Calculated properties

| formula | space group | system | method | result | measured |
|---|---|---|---|---|---|
| rhombohedral vanadium(III) oxide | No. 166 | at 4 GPa | DFT-PBEsol | lattice constant a 6.040 Å; lattice constant c 7.762 Å; density 3.044 g/cm³; mean distance to the nearest neighbour 1.753 Å; shortest distance from V to its first shell of neighbours 1.753 Å; longest distance from V to its first shell of neighbours 1.753 Å | V2O3 (R-3c) at ambient pressure: density 4.87 g/cm³ (293 K) |
| magnetite (ferroferric oxide) | No. 227 | - | DFT-PBEsol | lattice constant a 8.307 Å; density 5.365 g/cm³; mean distance to the nearest neighbour 1.916 Å | a = 8.396 Å (spinel, powder, crystallite size 95 nm, X-ray diffraction), density 5180 kg/m³ (cubic, 293 K) |
| Cs2LiBiBr6 | Fm-3m | - | DFT-PBEsol | lattice constant a 11.05 Å; density 4.725 g/cm³; mean distance to the nearest neighbour 2.951 Å; shortest distance from Cs to its first shell of neighbours 3.909 Å; longest distance from Cs to its first shell of neighbours 3.909 Å | - |
| orthorhombic Ni$_2$Fe$_2$O | No. 65 | uniaxial [001] strain of +1.5% | DFT-PBEsol | lattice constant a 6.176 Å; lattice constant b 6.533 Å; lattice constant c 2.634 Å; density 7.657 g/cm³; mean distance to the nearest neighbour 1.968 Å; shortest distance from Ni to its first shell of neighbours 1.914 Å | - |